According to HISS + transition-state theory with a kT/h prefactor, O-vacancy defect near the interface of an amorphous HfO2 film on amorphous SiO2 (5.4 Å into the amorphous SiO2 from interface 1, total charge +1, reaction: Si-H-Si → Si-Si + H on a nearby anion) (remark: one path at one site in one model; not checked against measurements) has a log₁₀ of the forward reaction rate (s⁻¹) including zero-point energy at 125 °C of -15.1, a log₁₀ of the forward reaction rate (s⁻¹) including zero-point energy at 400 °C of -3.4, a zero-point-corrected log10 of the reverse reaction rate in s⁻¹ at 125 °C of -16.5 and a zero-point-corrected log10 of the reverse reaction rate in s⁻¹ at 400 °C of -4.2.

At the LC-ωPBE + transition-state theory with a kT/h prefactor level, a threefold-coordinated N with a dangling bond (bonded to three Ga) near Si3N4/GaN interfaces on polar GaN faces (1.0 Å into the GaN from interface 2, the N face, (000-1), of GaN against Si3N4, total charge 0, reaction: among the atoms of N• + H2, a step that breaks N-Si and forms N-H and Si-N) (remark: one path at one site in one model; a more direct path may be much lower; the dangling bond's spin starts on another atom; not checked against measurements) shows a log₁₀ of the forward reaction rate (s⁻¹) including zero-point energy at 125 °C of -0.7 and a log₁₀ of the forward reaction rate (s⁻¹) including zero-point energy at 400 °C of 5.1.

According to HISS + transition-state theory with a kT/h prefactor, V_O near the a-SiO2/a-InGaZnO4 interface, model 2 (3.2 Å into the amorphous InGaZnO4 from interface 1, total charge +2, reaction: H in the O vacancy + H on a nearby anion → the vacancy + H2) (remark: one path at one site in one model; may include a change elsewhere in the stack; not checked against measurements) has a log₁₀ of the forward reaction rate (s⁻¹) including zero-point energy at 125 °C of -4.7 and a log₁₀ of the forward reaction rate (s⁻¹) including zero-point energy at 400 °C of 2.8.

At the r2SCAN+rVV10 + transition-state theory with a kT/h prefactor level, regular In-O bond near the a-HfO2/a-In3GaZn2O8 interface (2.3 Å into the amorphous In3GaZn2O8 from interface 1, total charge 0, reaction: among the atoms of In-O + HF, a step that breaks O-H and forms O-H) (remark: one path at one site in one model; a more direct path may be much lower; not checked against measurements) shows a log₁₀ of the forward reaction rate (s⁻¹) including zero-point energy at 125 °C of -5.6, a log₁₀ of the forward reaction rate (s⁻¹) including zero-point energy at 400 °C of 2.2, a zero-point-corrected log10 of the reverse reaction rate in s⁻¹ at 125 °C of -0.4 and a zero-point-corrected log10 of the reverse reaction rate in s⁻¹ at 400 °C of 5.3.

At the HSE06 + transition-state theory with a kT/h prefactor level, a vacant O site near the interface of amorphous Al2O3 on bixbyite-phase In2O3(001) (0.1 Å into the bixbyite In2O3 from interface 2, total charge 0, reaction: the O vacancy + H2 → 2 H on its cations) (remark: one path at one site in one model; may include a change elsewhere in the stack; more than one step, with one saddle converged; not checked against measurements) shows a log₁₀ of the forward reaction rate (s⁻¹) including zero-point energy at 125 °C of 0.2, a log₁₀ of the forward reaction rate (s⁻¹) including zero-point energy at 400 °C of 5.6, a zero-point-corrected log10 of the reverse reaction rate in s⁻¹ at 125 °C of -7.6 and a zero-point-corrected log10 of the reverse reaction rate in s⁻¹ at 400 °C of 1.0.

According to HISS + transition-state theory with a kT/h prefactor, a regular Si-N bond near the interface of nitrided SiO2 on Si(001) (1.5 Å into the amorphous SiO2 from interface 1, total charge 0, reaction: Si-N + H2 → Si-H + H-N) (remark: one path at one site in one model; may include a change elsewhere in the stack; the reactants have a lower arrangement; not checked against measurements) has a log₁₀ of the forward reaction rate (s⁻¹) including zero-point energy at 125 °C of -14.4 and a log₁₀ of the forward reaction rate (s⁻¹) including zero-point energy at 400 °C of -3.0.

According to r2SCAN + transition-state theory with a kT/h prefactor, a Si dangling bond (backed by three Si, a centre of the Pb family) near the interface of Si4O5N2 on Si(001) (0.9 Å into the Si from interface 1, total charge 0, reaction: Si-H → bare Si + H in a nearby bond) (remark: one path at one site in one model; the same calculation in HSE06 missed its lab check) has a log₁₀ of the forward reaction rate (s⁻¹) including zero-point energy at 125 °C of -17.1, a log₁₀ of the forward reaction rate (s⁻¹) including zero-point energy at 400 °C of -4.6, a zero-point-corrected log10 of the reverse reaction rate in s⁻¹ at 125 °C of 6.9 and a zero-point-corrected log10 of the reverse reaction rate in s⁻¹ at 400 °C of 9.6.

At the r2SCAN+rVV10 + transition-state theory with a kT/h prefactor level, an O vacancy near the interface of La-doped HfO2/SiO2 on Si(001) (0.2 Å into the amorphous HfO2 from interface 2, the first interface of SiO2 with HfO2, total charge 0, reaction: the O vacancy + H2 → 2 H on its cations) (remark: one path at one site in one model; the bonds that change differ from those named; not checked against measurements) shows a log₁₀ of the forward reaction rate (s⁻¹) including zero-point energy at 125 °C of 10.9, a log₁₀ of the forward reaction rate (s⁻¹) including zero-point energy at 400 °C of 12.0, a zero-point-corrected log10 of the reverse reaction rate in s⁻¹ at 125 °C of 6.4 and a zero-point-corrected log10 of the reverse reaction rate in s⁻¹ at 400 °C of 9.3.